{"formula": "Mo-Fe compound Mo2Fe", "sg": "Fmmm", "case": "+3% uniaxial strain along [001], other dimensions held", "xc": "vdW-DF-C09", "net magnetization [Bohr magnetons per atom]": 0.72}
{"formula": "Fe-Pt-Co compound Fe2PtCo", "sg": "Pmmm", "xc": "BLYP", "net magnetization [Bohr magnetons per atom]": 1.82}
{"formula": "CuH4VO4", "sg": "P-1", "xc": "r2SCAN+rVV10", "net magnetization [Bohr magnetons per atom]": 0.20}
{"formula": "PdNiPt2O6 (palladium nickel platinum oxide)", "sg": "Cmmm", "xc": "DFT (r2SCAN)", "net magnetization [Bohr magnetons per atom]": 0.00}
{"formula": "CrNbSe4", "case": "sheet, -1.2% biaxial strain in its plane", "xc": "revPBE", "net magnetization [Bohr magnetons per atom]": 0.48}
{"formula": "Fe4N", "sg": "Pm-3m", "xc": "WC", "net magnetization [Bohr magnetons per atom]": 1.48, "experimental value": "saturation moment per atom = 1.8 μB (approximate, magnetometer)"}
{"formula": "Mo3Mn2FeB (molybdenum manganese iron boride)", "sg": "Fd-3m", "xc": "DFT (PBE)", "net magnetization [Bohr magnetons per atom]": 0.34}
{"formula": "K2NiF4-type K2CoF4", "sg": "I4/mmm", "xc": "DFT (r2SCAN)", "net magnetization [Bohr magnetons per atom]": 0.43}
{"formula": "Co-Ni-Cu compound Co2Ni2Cu", "sg": "R-3m", "xc": "RPBE", "net magnetization [Bohr magnetons per atom]": 0.90}
{"formula": "KNa3Mn4F12 (potassium sodium manganese fluoride)", "sg": "Pm", "xc": "PBE+U", "net magnetization [Bohr magnetons per atom]": 0.00}
{"formula": "Co-Ni-Cu compound Co2NiCu2", "sg": "P3m1", "case": "+0.75% uniaxial strain along [0001]", "xc": "DFT (PBEsol)", "remark": "doubtful", "net magnetization [Bohr magnetons per atom]": 0.76}
{"formula": "Co2AgCu3", "sg": "Pm", "xc": "DFT (LDA)", "net magnetization [Bohr magnetons per atom]": 0.47}
{"formula": "rhombohedral BiFeO3", "sg": "R3c", "case": "at 3 GPa", "xc": "DFT (PBE)", "net magnetization [Bohr magnetons per atom]": 0.00, "experimental value": "BiFeO3 (perovskite): saturation moment per atom = 0.01 μB (in a saturating field, 5 K, weak ferromagnetism of canted antiferromagnet, epitaxial film, SQUID magnetometry)"}
{"formula": "LaSb2FeO6", "sg": "R3", "case": "at 7.5 GPa", "xc": "HSE03", "net magnetization [Bohr magnetons per atom]": 0.50}
{"formula": "Mn-Fe-Co compound Mn2FeCo", "sg": "P4/mmm", "case": "+2% uniaxial strain along [001], other dimensions held", "xc": "DFT (PBEsol)", "net magnetization [Bohr magnetons per atom]": 1.75}
{"formula": "Co-Ag compound CoAg", "sg": "P-6m2", "xc": "DFT (PBEsol)", "net magnetization [Bohr magnetons per atom]": 0.88}